DFT results

Q: What does SG4 give for the (001) surface of As1 Cd1 Na1 (Pnma, orthorhombic) (12.0 Å slab)?
A: The WF is 3.1 eV.

Q: What does GGA-PBEsol give for the (10-10) surface of Ga5 Rh1 Zr3 (P-62m, hexagonal) (5.7 Å slab)?
A: The WF is 3.8 eV.

Task: estimate the r²SCAN result for the (100) surface of Ni1 Ru3 Y4 (I4/mmm, tetragonal) (9.5 Å slab).
Answer: WF 3.5 eV

Q: What does r²SCAN give for the (100) surface of Bi1 Ni1 (Cmcm, orthorhombic) (5.5 Å slab)?
A: The WF is 4.2 eV.